DFT results

DFT (r2SCAN) gives TaNbMo (space group I4mm, #107) a states at Fermi level with spin-orbit coupling of 0.86 per eV per atom.
DFT (r2SCAN) gives LaPtAlGe2 (space group I4mm, #107) a states at Fermi level with spin-orbit coupling of 0.37 per eV per atom.
DFT (r2SCAN) predicts that WRu2Be (space group Fm-3m, #225) has a states at Fermi level with spin-orbit coupling of 0.11 per eV per atom and a cohesive energy with spin-orbit coupling of 6.14 eV/atom.
DFT (r2SCAN) predicts that Ba6PtAu2 (space group P2_1/c, #14) has a states at Fermi level with spin-orbit coupling of 0.76 per eV per atom.
DFT (r2SCAN) gives YAuSi (space group P-6m2, #187) a states at Fermi level with spin-orbit coupling of 0.49 per eV per atom.
DFT (r2SCAN) gives Pd5AuBi2 (space group Pmma, #51) a states at Fermi level with spin-orbit coupling of 0.40 per eV per atom.
DFT (r2SCAN) gives Ti11Ir4Zn9 (space group Cmmm) a states at Fermi level with spin-orbit coupling of 0.45 per eV per atom and a cohesive energy with spin-orbit coupling of 4.23 eV/atom.
DFT (r2SCAN) gives ScIr2Al (space group P4/mmm, #123) a states at Fermi level with spin-orbit coupling of 0.18 per eV per atom and a cohesive energy with spin-orbit coupling of 6.14 eV/atom.
DFT (r2SCAN) gives Au3Ga2Sn (space group Pmma, #51) a states at Fermi level with spin-orbit coupling of 0.32 per eV per atom.
DFT (r2SCAN) gives Zr3Zn4Sn2 (space group C2/m, #12) a states at Fermi level with spin-orbit coupling of 0.19 per eV per atom.
DFT (r2SCAN) predicts that Mg2TaPd9 (space group P4/mmm, #123) has a states at Fermi level with spin-orbit coupling of 0.64 per eV per atom.
r2SCAN+rVV10 predicts that PrBi (space group P4/mmm, #123) has a states at Fermi level with spin-orbit coupling of 0.30 per eV per atom.
DFT (r2SCAN) gives Y4Ni4Bi3Sb5 (space group P-4m2, #115) a states at Fermi level with spin-orbit coupling of 0.48 per eV per atom.
DFT (r2SCAN) gives CoTeS2 (space group R-3m) a states at Fermi level with spin-orbit coupling of 0.34 per eV per atom.
DFT (r2SCAN) predicts that CrNi3Pt12 (space group P4/mmm, #123) has a states at Fermi level with spin-orbit coupling of 1.27 per eV per atom and a cohesive energy with spin-orbit coupling of 5.08 eV/atom.
DFT (r2SCAN) predicts that PdCu5Au6 (space group Cmmm) has a states at Fermi level with spin-orbit coupling of 0.30 per eV per atom.